First-principles data

| crystal | space group | theory | computed Eg (direct) [eV] |
|---|---|---|---|
| cubic antiperovskite K₃OBr | - | HSE06 | 2.20 |
| tetragonal Al₂HfO₄Cl₂ | I4/mmm | HSE06 | 3.57 |